Simulation summary

| crystal | symmetry | system | method | result | lab value |
|---|---|---|---|---|---|
| rhombohedral gallium aluminum arsenide (Ga5AlAs6) | R3 | O(As) (site 4 of 4), substituted fraction x = 1/12 | MACE-MPA-0 (machine-learned potential) | substitutional energy -1.77 eV | - |
| orthorhombic platinum palladium silicide (PtPdSi2) | Pmc2_1 | (010) facet, 12.0 Å thin film | r²SCAN | E_vac − E_F 4.76 eV | - |
| monoclinic magnesium zinc oxide (Mg3Zn2O5) | C2/m | (100) facet, 8.6 Å thin film | rigid-ion Morse (force field) | specific surface energy 2.77 J/m^2 | - |
| (110)-oriented double perovskite Ba2YNbO6 surface | - | 9.0 Å thin film | r²SCAN | E_vac − E_CBM 2.78 eV | - |
| orthorhombic scandium gallium nitride (Sc2GaN3) | Immm | neutral V(N) (site 2 of 2), 30 atoms per supercell, pure elements as reference | PBE | E_f 2.75 eV | - |
| TiCl3 | - | Pb substituting for Ti in a sheet, 1 in 8 | PBE | net spin magnetization integrated over the cell 6 μB; largest local spin magnetic moment μ_spin 0.767 μB | - |
| Al2Cu | Cmcm | (010) surface, 5.8 Å film | PBE+D3 | calculated bandgap 0.00 eV | bulk Al2Cu (Al2Cu type, I4/mcm): band gap = 0 eV (a metal, no gap) |
| monoclinic Hf2TaS5Se | Cm | nanosheet, 2-layer | PBE+D3(BJ) | DOS near E_F (about ±0.2 eV) 0.296 states/eV per atom | - |